WC run on PtInGa (space group F-43m), (110) surface, 11.1 Å film finished: work function Φ = 4.5 eV
DFT-PBEsol run on NaAgSe (space group P4/nmm, No. 129) finished: calculated E_LUMO − E_HOMO = 0.000 eV